{"formula": "polar o-phase (Pca21) ZrO2 (001) film with 6 layers of metal ions and vacuum on both sides", "case": "polar axis c, 1×2 cell, with 2 × (OH⁻ added on the positive face and H⁺ added on the negative face), doped with 1 N for O and 1 F for O per 53 Å² cell, dopants in the middle layers", "xc": "LDA on r2SCAN+rVV10 geometries", "remark": "not checked against measurements", "solution energy of nitrogen for host + HF + NH3 → N-doped host + H2O [eV per N]": 1.627}
{"formula": "a free-standing (101) film of 6 cation layers cut from tetragonal (P42/nmc) Hf0.5Zr0.5O2", "case": "indexed on a 3.6 × 3.6 × 5.2 Å cell, Hf and Zr in alternate planes, bare, doped with 1 N for O and 1 F for O per 45 Å² cell, dopants in the middle layers", "xc": "PBEsol on r2SCAN+rVV10 geometries", "remark": "not checked against measurements; the doped film is only metastable", "solution energy of nitrogen for host + HF + NH3 → N-doped host + H2O [eV per N]": 1.777, "unsigned change in vacuum-level step relative to the undoped film [eV]": 0.13}